DFT results

crystal  symmetry  system  theory  remark  energy of formation [eV per atom]
Ta2MoO6  P42/mnm, tetragonal  -  DFT-HSE06  -  -2.46
Sn2Ge2S3Se5  Pm, monoclinic  2D slab, 1 layer  PBEsol+D3(BJ)  doubtful: it includes the strain energy of another functional's geometry  -0.21